Simulation summary

Compound & Space group & Method & Result & expt. \\
\hline
La₄Mg₃Zn & P4/mmm & DFT-r2SCAN & daylight through a 10 nm film 26 %; width of hyperbolic range 0.00 eV; mean interband ε2 from 800 to 2500 nm 34 & - \\
Mg(IO₃)₂·4H₂O & P2₁/c & r2SCAN+rVV10 & energy above hull 1 meV/atom; cohesive energy 3.53 eV/atom; density 3.39 g/cm³; formation energy with spin-orbit coupling -1.053 eV/atom & density = 3.3 g/cm³ (monoclinic, 291.65 K) \\
VNi₆Cu₂ & P-62m & DFT-r2SCAN & field gradient Vzz (V) 0.58 ×10²¹ V/m²; field gradient's asymmetry (V) 0.00; quadrupole coupling size (V) 0.730 MHz; highest NQR line (V) 0.157 MHz; field gradient Vzz (Cu) 0.34 ×10²¹ V/m²; field gradient's asymmetry (Cu) 0.00 & - \\
Sr₂Rh₃CuSn₄ & P-4m2 & DFT-r2SCAN & states at the Fermi level per eV per atom of its element (Sr 4d) 0.44; states at the Fermi level per eV per atom of its element (Rh 4d) 0.63; states at the Fermi level per eV per atom of its element (Cu 3d) 0.11; states at the Fermi level per eV per atom of its element (Sn 5s) 0.052; states at the Fermi level per eV per atom of its element (Sn 5p) 0.47 & - \\
MgMn₃Br₈ & R-3m & r2SCAN+U+rVV10 & volume 26.9 Å³/atom & - \\
Cs₂CuF₄ & I4/mmm & DFT-r2SCAN & formation energy -2.50 eV/atom & - \\
Co₄RhIr₃ & C2/m & DFT-r2SCAN & net magnetic moment 0.00 μB/atom & - \\
Na₂SnGe₂O₆(OH)₂ & P-1 & DFT-r2SCAN & hole mass (at 19° from b) 7.6 m_e; hole mass (at 21° from [1−10]) 16 m_e & - \\
Sr₂AgF₈ & Immm & DFT-r2SCAN & field gradient Vzz (Ag) -18.3 ×10²¹ V/m²; field gradient's asymmetry (Ag) 0.41; field gradient Vzz (Sr) -0.30 ×10²¹ V/m²; field gradient's asymmetry (Sr) 0.94; quadrupole coupling size (Sr) 2.19 MHz; highest NQR line (Sr) 0.337 MHz & - \\
H₂SO₄ & P2₁/c & r2SCAN+rVV10 & hole mass (at 14° from the normal to the bc plane) 8.3 m_e; hole mass (along b) 17 m_e; hole mass (at 14° from c) 38 m_e & - \\
ScBr₂Cl & C2/m & r2SCAN+rVV10 & hole density of states mass 1.4 m_e; effective density of valence states at 300 K 4.2e+19 per cm³; distance to the next valence band 0.28 eV & - \\
K₃La(AsO₄)₂ & P2₁ & DFT-r2SCAN & elastic constant (C44) 23.3 GPa; elastic constant (C55) 23.3 GPa; elastic constant (C66) 18.0 GPa; elastic constant (C15) 4.8 GPa; elastic constant (C25) 2.1 GPa; elastic constant (C35) 2.0 GPa & - \\
C₄H₇N₂O₃PZn & P2₁2₁2₁ & DFT-HSE06 & calculated least direct gap 6.04 eV; calculated band gap with spin-orbit coupling 6.04 eV & - \\
Tl2U3S8 & C2/m & DFT-HSE06 & calculated least direct gap 0.33 eV & - \\
K₂GaF₅ & C2/m & DFT-r2SCAN & nearest neighbours (Ga–F) 1.86 Å; nearest neighbours (K–F) 2.62 Å & - \\
KSb₃O₅ & P2₁/c & DFT-r2SCAN & energy above hull 0.0 meV/atom; cohesive energy 4.06 eV/atom; density 4.68 g/cm³; formation energy with spin-orbit coupling -1.528 eV/atom & density = 4.84 g/cm³ \\
Mg5Ga2Al & P63/mmc & DFT-r2SCAN & states at the Fermi level 0.27 per eV per atom & - \\
Ba₂PuO₂(PO₄)₂ & C2/m & r2SCAN shifted to the HSE06 gap & onset of direct absorption at 1 per μm 3.29 eV; calculated onset above band gap 0.20 eV; onset of direct absorption at 10 per μm 3.61 eV; direct absorption at 589 nm 0.00 per μm; efficiency of an ideal solar cell 0.5 μm thick by direct absorption 2.1 % & - \\
NiCo₂Se₆ & C2/m & r2SCAN+rVV10 & volume 18.9 Å³/atom & - \\
Ba₂Pd₆Sb & C2/m & DFT-r2SCAN & calculated band gap with spin-orbit coupling 0.00 eV & - \\
Sm5Si3C & P63/mcm & DFT-r2SCAN & unscreened plasma energy of free electrons 1.73 eV; least unscreened plasma energy over polarisations 1.03 eV; lowest plasmon 14.25 eV; sunlight absorbed by an opaque piece 54 %; daylight through a 10 nm film 30 %; width of hyperbolic range 0.00 eV & - \\
Cs₂UO₄ & I4/mmm & DFT-r2SCAN & electrons per atom (filled shells, Cs 5p) 5.9; band centre from the valence band top (filled shells, Cs 5p) -7.42 eV; electrons per atom (filled shells, U 6d) 1.8; band centre from the valence band top (filled shells, U 6d) -3.17 eV; electrons per atom (filled shells, U 5f) 2.5; band centre from the valence band top (filled shells, U 5f) -1.96 eV & - \\
MgIrF₆ & R-3 & DFT-r2SCAN & electron density of states mass 7.2 m_e; effective density of conduction states at 300 K 4.8e+20 per cm³; distance to the next conduction band of its spin 2.90 eV; distance to the conduction bottom of the other spin 2.61 eV; hole mass 15 m_e; hole density of states mass 19 m_e & - \\
Ta₃Mo₄Cr & P4/mmm & DFT-r2SCAN & volume 15.9 Å³/atom & - \\